Crystal, Symmetry, Functional, Result
Ba2Al3Si, Pmm2, DFT (r2SCAN), permittivity at 633 nm (ε1) 6.4; permittivity at 633 nm (ε2) 13
CaAcAsH2, Cmcm, DFT (r2SCAN), mean Bader basin volume (Ca) 13.6 Å³; mean Bader basin volume (Ac) 25.6 Å³; mean Bader basin volume (As) 37.5 Å³; mean Bader basin volume (H) 10.6 Å³
Mg2In3Sn, Fmmm, DFT (r2SCAN), interband ε2 (3 eV) 9.8; interband ε2 (5 eV) 1.9
SrSnOTe, Pbcm, hybrid DFT (HSE06), calculated least direct gap 1.77 eV; calculated band gap with spin-orbit coupling 1.58 eV; calculated least direct gap with spin-orbit coupling 1.58 eV
Sr3CaPa2N6, C2/m, DFT (r2SCAN), energy above hull 29 meV/atom; cohesive energy 5.59 eV/atom; density 6.99 g/cm³; formation energy with spin-orbit coupling -1.528 eV/atom
C11H16NO5P, P2_1, hybrid DFT (HSE06), calculated band gap 5.17 eV
LiRh(CO3)2, R-3, r²SCAN shifted to the HSE06 gap, onset of direct absorption at 1 per μm 4.03 eV; calculated onset above band gap 0.11 eV; onset of direct absorption at 10 per μm 4.30 eV; direct absorption at 589 nm 0.00 per μm; efficiency of an ideal solar cell 0.5 μm thick by direct absorption 0.0 %
NaPbScF6, P-31c, DFT (r2SCAN), mean Bader charge (Na) 0.90 e; mean Bader charge (Pb) 1.66 e; mean Bader charge (Sc) 2.24 e; mean Bader charge (F) -0.80 e